DFT results

a collision-limit estimate on ωB97M(2)//PBE0-D3(BJ) gives the gas-phase reaction HfMeCl3 → HfCl3 + Me (remark: not checked against measurements) a log10 of an upper bound on the high-pressure rate constant in s⁻¹ (200 °C) of -18.3, a log10 of an upper bound on the high-pressure rate constant in s⁻¹ (300 °C) of -12.1 and a log10 of an upper bound on the high-pressure rate constant in s⁻¹ (400 °C) of -7.7.
a collision-limit estimate on PBE0-D3(BJ) gives the gas-phase reaction BMeCl2 → BMeCl + Cl (remark: not checked against measurements) a log10 of an upper bound on the high-pressure rate constant in s⁻¹ (200 °C) of -37.7, a log10 of an upper bound on the high-pressure rate constant in s⁻¹ (300 °C) of -28.0 and a log10 of an upper bound on the high-pressure rate constant in s⁻¹ (400 °C) of -21.3.
a collision-limit estimate on ωB97M(2)//PBE0-D3(BJ) predicts that the gas-phase reaction SnH2Me2 → SnH2Me + Me (remark: not checked against measurements) has a log10 of an upper bound on the high-pressure rate constant in s⁻¹ (200 °C) of -14.2, a log10 of an upper bound on the high-pressure rate constant in s⁻¹ (300 °C) of -8.5 and a log10 of an upper bound on the high-pressure rate constant in s⁻¹ (400 °C) of -4.5.
a collision-limit estimate on r²SCAN-D4//PBE0-D3(BJ) predicts that the gas-phase reaction Hf(iBu)4 → Hf(iBu)3 + iBu (remark: not checked against measurements) has a log10 of an upper bound on the high-pressure rate constant in s⁻¹ (200 °C) of -12.8, a log10 of an upper bound on the high-pressure rate constant in s⁻¹ (300 °C) of -6.9 and a log10 of an upper bound on the high-pressure rate constant in s⁻¹ (400 °C) of -2.8.
a collision-limit estimate on CCSD(T)//PBE0-D3(BJ) predicts that the gas-phase reaction BiCl2(OMe) → BiCl2 + OMe (remark: not checked against measurements) has a log10 of an upper bound on the high-pressure rate constant in s⁻¹ (200 °C) of -10.1, a log10 of an upper bound on the high-pressure rate constant in s⁻¹ (300 °C) of -5.1 and a log10 of an upper bound on the high-pressure rate constant in s⁻¹ (400 °C) of -1.6.
a collision-limit estimate on ωB97M(2)//PBE0-D3(BJ) predicts that the gas-phase reaction SiMe3(OtBu) → SiMe3 + OtBu (remark: not checked against measurements) has a log10 of an upper bound on the high-pressure rate constant in s⁻¹ (200 °C) of -35.1, a log10 of an upper bound on the high-pressure rate constant in s⁻¹ (300 °C) of -25.6 and a log10 of an upper bound on the high-pressure rate constant in s⁻¹ (400 °C) of -18.8.
a collision-limit estimate on PBE0-D3(BJ) predicts that the gas-phase reaction SiMe3 → SiMe2 + Me (remark: not checked against measurements) has a log10 of an upper bound on the high-pressure rate constant in s⁻¹ (200 °C) of -12.7, a log10 of an upper bound on the high-pressure rate constant in s⁻¹ (300 °C) of -7.3 and a log10 of an upper bound on the high-pressure rate constant in s⁻¹ (400 °C) of -3.5.
a collision-limit estimate on r²SCAN-D4//PBE0-D3(BJ) gives the gas-phase reaction [Ga(SH)3]2 → 2 Ga(SH)3 (remark: not checked against measurements) a log10 of an upper bound on the high-pressure rate constant in s⁻¹ (200 °C) of 8.5, a log10 of an upper bound on the high-pressure rate constant in s⁻¹ (300 °C) of 10.3 and a log10 of an upper bound on the high-pressure rate constant in s⁻¹ (400 °C) of 11.5.
a collision-limit estimate on r²SCAN-D4//PBE0-D3(BJ) predicts that the gas-phase reaction Ru(nacnac)2 → Ru(nacnac) + nacnac (nacnac: N,N'-dimethyl-2,4-pentanediiminato) (remark: not checked against measurements; a ground state's spin is unsure) has a log10 of an upper bound on the high-pressure rate constant in s⁻¹ (200 °C) of -24.1, a log10 of an upper bound on the high-pressure rate constant in s⁻¹ (300 °C) of -16.0 and a log10 of an upper bound on the high-pressure rate constant in s⁻¹ (400 °C) of -10.3.
a collision-limit estimate on CCSD(T)//PBE0-D3(BJ) predicts that the gas-phase reaction ZnMe(NEt2) → ZnMe + NEt2 (remark: not checked against measurements) has a log10 of an upper bound on the high-pressure rate constant in s⁻¹ (200 °C) of -16.9, a log10 of an upper bound on the high-pressure rate constant in s⁻¹ (300 °C) of -10.7 and a log10 of an upper bound on the high-pressure rate constant in s⁻¹ (400 °C) of -6.3.
a collision-limit estimate on CCSD(T)//PBE0-D3(BJ) predicts that the gas-phase reaction InH2(OH) → InH2 + OH (remark: not checked against measurements) has a log10 of an upper bound on the high-pressure rate constant in s⁻¹ (200 °C) of -25.6, a log10 of an upper bound on the high-pressure rate constant in s⁻¹ (300 °C) of -18.1 and a log10 of an upper bound on the high-pressure rate constant in s⁻¹ (400 °C) of -12.9.
a collision-limit estimate on ωB97M-V//PBE0-D3(BJ) gives the gas-phase reaction W(CO)5(OH2) → W(CO)5 + H2O (remark: not checked against measurements) a log10 of an upper bound on the high-pressure rate constant in s⁻¹ (200 °C) of 7.0, a log10 of an upper bound on the high-pressure rate constant in s⁻¹ (300 °C) of 8.6 and a log10 of an upper bound on the high-pressure rate constant in s⁻¹ (400 °C) of 9.8.